DFT results

formula, method, density of states within about 0.2 eV of the Fermi level [states/eV per atom], mean Fermi velocity [10⁵ m/s]
Heusler Pd2SnTi, TM, 0.608, 3.416